Computed values

- MoB₄ (Immm, No. 71), (1 1 0)-oriented surface, 5.1-Å-thick slab: DFT (LDA) (remark: doubtful: it includes the strain energy of another functional's geometry) surface energy 2.36 J/m^2
- LaSbTe (P4/nmm, No. 129), (1 0 0)-oriented surface, 8.8-Å-thick slab: MACE-MPA-0 (machine-learned potential) surface energy 0.64 J/m^2
- δ-AuSn, (112̄0)-oriented surface, 6.5-Å-thick slab: PW91 (remark: doubtful: it includes the strain energy of another functional's geometry) surface energy 0.61 J/m^2
- Cu3Au-type HfRh₃, (1 1 1)-oriented surface, 4.5-Å-thick slab: PET-OMat-S (machine-learned potential) surface energy 1.97 J/m^2
- chalcopyrite AgGaS2 (I-42d), (110) surface, 8.2 Å film: DFT-PBE surface energy 0.34 J/m^2
- Au₆Cu (R3̄m, No. 166), (112̄0)-oriented surface, 4.4-Å-thick slab: PET-MAD-S 1.6 (machine-learned potential) surface energy 1.20 J/m^2
- Fe (Fm3̄m, No. 225), (1 1 0)-oriented surface, 6.0-Å-thick slab: EAM (force field) surface energy 2.38 J/m^2 [measured: Fe (phase not stated): mean surface energy 2.1 J/m² (generally measured just below melting point)]
- ordered ZnS₀.₈Te₀.₂ (I4̄m2, No. 119), (1 0 0)-oriented surface, 5.9-Å-thick slab: DFT-PBEsol (remark: doubtful: the cells may differ in a second way, such as a distortion that only some of them made, so their differences needn't come from the stated change) surface energy 0.48 J/m^2
- LiGaSe₂ (R3m, No. 160), (112̄0)-oriented surface, 4.1-Å-thick slab: r2SCAN+D3(BJ) (remark: doubtful: it includes the strain energy of another functional's geometry) surface energy 0.33 J/m^2
- MnP-type PtGe, (0 0 1)-oriented surface, 6.1-Å-thick slab: PET-MAD-S 1.6 (machine-learned potential) surface energy 1.08 J/m^2
- S-phase MgCuAl₂, (0 0 1)-oriented surface, 3.5-Å-thick slab: DFT-r2SCAN surface energy 1.59 J/m^2
- ordered Mg₀.₅Cd₀.₅Te (P3m1, No. 156), (112̄0)-oriented surface, 4.6-Å-thick slab: PBE+D4 (remark: doubtful: it includes the strain energy of another functional's geometry) surface energy 0.36 J/m^2
- AgGaSeTe (Cm, No. 8), (0 1 0)-oriented surface, 5.9-Å-thick slab: PET-OMAD-S (machine-learned potential) (remark: doubtful: the cells may differ in a second way, such as a distortion that only some of them made, so their differences needn't come from the stated change) surface energy 0.56 J/m^2
- NbW₃ (Cmmm, No. 65), (0 1 0)-oriented surface, 9.0-Å-thick slab: revPBE (remark: doubtful: it includes the strain energy of another functional's geometry) surface energy 2.82 J/m^2
- NaBiS₂ (R3̄m, No. 166), (112̄0)-oriented surface, 6.0-Å-thick slab: DFT-PBEsol surface energy 0.70 J/m^2
- MnP-type PdSi (Pnma, No. 62), (0 1 0)-oriented surface, 8.6-Å-thick slab: SevenNet-l3i5 (machine-learned potential) surface energy 1.18 J/m^2
- hexagonal close-packed Ni, (0001)-oriented surface, 12.1-Å-thick slab: DFT-PBEsol surface energy 2.24 J/m^2 [measured: Ni (Fm-3m): mean surface energy 1.81 J/m² (solid-vapor, at the melting point)]
- face-centered cubic Rh, (1 1 1)-oriented surface, 6.6-Å-thick slab: rev-vdW-DF2 surface energy 2.42 J/m^2
- rocksalt MgO, (1 1 0)-oriented surface, 13.4-Å-thick slab: RPBE+D3 (remark: doubtful: it includes the strain energy of another functional's geometry) surface energy 2.79 J/m^2 [measured: MgO (Fm-3m): mean surface energy 1 J/m² (298 K)]
- In₂O₃ (Pbcn, No. 60), (1 0 0)-oriented surface, 4.0-Å-thick slab: vdW-DF-C09 (remark: doubtful: it includes the strain energy of another functional's geometry) surface energy 1.49 J/m^2
- CoCu (Pmmn, No. 59), (0 0 1)-oriented surface, 10.0-Å-thick slab: MEAM (force field) surface energy 1.50 J/m^2
- SnCdSeTe (R3m), (11-20) surface, 4.3 Å film: DFT-PBEsol surface energy 0.20 J/m^2
- InGaAlN₃ (P2₁, No. 4), (0 0 1)-oriented surface, 14.7-Å-thick slab: PBE+D3 (remark: doubtful: it includes the strain energy of another functional's geometry) surface energy 2.29 J/m^2
- PdSe (P6₃/mmc, No. 194), (112̄0)-oriented surface, 3.8-Å-thick slab: DFT-r2SCAN surface energy 0.45 J/m^2
- CoNiSi4 (P4/mmm), (101) surface, 9.2 Å film: DFT (LDA) surface energy 1.62 J/m^2
- Sr₄CuCoN₄ (C2/m, No. 12), (1 0 0)-oriented surface, 18.6-Å-thick slab: MACE-MPA-0 (machine-learned potential) surface energy 0.58 J/m^2
- GaSe (P6₃/mmc, No. 194), (112̄0)-oriented surface, 7.7-Å-thick slab: AM05 (remark: doubtful: it includes the strain energy of another functional's geometry) surface energy 0.17 J/m^2
- AuInSn₂ (P4/mmm, No. 123), (1 1 0)-oriented surface, 4.8-Å-thick slab: DFT-PBEsol surface energy 0.50 J/m^2
- orthorhombic RhGe, (1 0 0)-oriented surface, 8.5-Å-thick slab: DFT-r2SCAN (remark: doubtful: it includes the strain energy of another functional's geometry) surface energy 2.17 J/m^2
- Al₃PAs₂ (P3m1, No. 156), (112̄0)-oriented surface, 6.0-Å-thick slab: MACE-MPA-0+D3(BJ) (machine-learned potential) surface energy 0.93 J/m^2
- VWSi₄ (Cmmm, No. 65), (0 1 0)-oriented surface, 11.7-Å-thick slab: DFT-PBEsol surface energy 2.61 J/m^2
- YNbO4 (P2/c), (001) surface, 10.5 Å film: DFT (LDA) (remark: doubtful: it includes the strain energy of another functional's geometry) surface energy 1.44 J/m^2